DFT results

Within r2SCAN, AgLi4Lu (space group P6/mmm) (remark: doubtful: the cell and its end members may not have kept one structure) is found to have a mixing enthalpy with respect to C2/m LuAg5 and C2/m LuLi5 of -47.76 meV per atom.

Ag2Li3Lu (space group C2/m) was studied in PET-OMAD-S (machine-learned potential) (remark: doubtful: the cell and its end members may not have kept one structure), where its mixing enthalpy with respect to C2/m LuAg5 and C2/m LuLi5 equals -154.2 meV per atom.